DFT results

tetragonal LaSi2 (lanthanum disilicide) (space group I41/amd), randomly placed La vacancies, defect-to-lattice-site ratio 6.2:100, corresponding to 19% of the lanthanum positions
functional: PBEsol
remark: from only two cells
density of states at the Fermi level: 0.43 states/(eV atom)

hexagonal Ti (titanium) (space group P63/mmc), free-standing 1.03 nm diameter [2-1-10] nanowire, 14 atoms per period
functional: r²SCAN
remark: a lower magnetic state may have been missed; magnetic here, unlike the bulk, perhaps spuriously
density of states at the Fermi level: 1.10 states/(eV atom)

orthorhombic PdSi (palladium monosilicide) (space group Pnma), free-standing 0.87 nm diameter [010] nanowire, 14 atoms/cell, cell formula Pd7Si7
functional: PBEsol on rescaled r2SCAN geometries
density of states at the Fermi level: 0.534 states/(eV atom)

tetragonal CuAl2 (copper dialuminide) (space group I4/mcm), randomly placed Nb atoms on Al sites, defect-to-lattice-site ratio 6.2:100, corresponding to 9% of the aluminum positions
functional: r2SCAN on PBEsol geometries
density of states at the Fermi level: 0.35 states/(eV atom)

cubic Rh (rhodium) (space group Fm-3m), randomly placed In atoms on Rh sites, c = 12.0/100 per lattice site
functional: PBEsol
density of states at the Fermi level: 1.2 states/(eV atom)

Ta2Si (space group I4/mcm), free-standing 0.65 nm diameter [110] nanowire, 18 atoms per repeat, as Ta12Si6
functional: PBEsol on rescaled r2SCAN geometries
density of states at the Fermi level: 0.441 states/(eV atom)

HfSi2 (space group Cmcm), free-standing 3.89 nm thick (010) film, 26 atomic layers, both faces Si-terminated and cut 2.10 Å above the next Hf layer
functional: r²SCAN
density of states at the Fermi level: 0.240 states/(eV atom)

cubic RuAl (ruthenium aluminide) (space group Pm-3m), randomly placed Si atoms on Al sites, defect-to-lattice-site ratio 11.8:100, corresponding to 24% of the aluminum positions
functional: PBEsol
density of states at the Fermi level: 0.70 states/(eV atom)

PtSi (space group Pnma), free-standing 1.79 nm thick (001) film, 24 atomic layers, both faces Si-terminated and cut 0.66 Å above the next Pt layer
functional: PBEsol on rescaled r2SCAN geometries
density of states at the Fermi level: 0.237 states/(eV atom)

NbSi2 (space group P6222), free-standing 1.2 nm thick (10-10) film, 17 atomic layers, both faces Si-terminated and cut 0.66 Å above the next Si layer
functional: RPBE on rescaled r2SCAN geometries
density of states at the Fermi level: 0.619 states/(eV atom)

hexagonal VSi2 (vanadium disilicide) (space group P6222), free-standing 1.48 nm thick (0001) film, 7-atomic-layer-thick film
functional: r²SCAN
remark: magnetic here, unlike the bulk, perhaps spuriously
density of states at the Fermi level: 0.425 states/(eV atom)

TiSi2 (space group Fddd), randomly placed Sb atoms on Si sites, 2.9 per 100 lattice sites, or 4% of the Si sites
functional: PBEsol
density of states at the Fermi level: 0.36 states/(eV atom)